Simulation summary

* boron nitride (F4̄3m), hydrogen–vacancy complex (Hᵢ–Vac(N)), defect charge of 0: DFT-r2SCAN (remark: such values missed their lab check, which had only other elements) initial-state B 1s binding-energy shift from the perfect crystal (one atom 1.4 Å from the defect's centre) -2.34 eV, initial-state B 1s binding-energy shift from the perfect crystal (mean over 3 atoms 1.8 Å from the defect's centre) 0.14 eV, initial-state B 1s binding-energy shift from the perfect crystal (mean over 3 atoms 3.7 Å from the defect's centre) -0.26 eV